DFT results

- TbCu4In (F-43m), Y substituting for Tb, 1 in 4: PBEsol+SOC density of states within about 0.4 eV of the Fermi level 0.890 states/eV per atom, net spin moment of the cell 17.83 μB, largest spin moment on one atom 5.686 μB, largest orbital moment on one atom, in size 1.866 μB
- AgInSe2 (silver indium selenide) (R-3m): r²SCAN-L density of states within about 0.4 eV of the Fermi level 0.325 states/eV per atom